Simulation summary

Formula; Space group; System; Functional; Result
AuTa₄C₂P; P6̄m2, #187; neutral Au-site vacancy, 32-atom supercell; OFR2; N(E) within ~0.4 eV of E_F 0.400 states/eV per atom
ordered BaScAuTe₂.₅Se₀.₅; Pm, #6; -; DFT (PBEsol); volume 28.9 Å^3/atom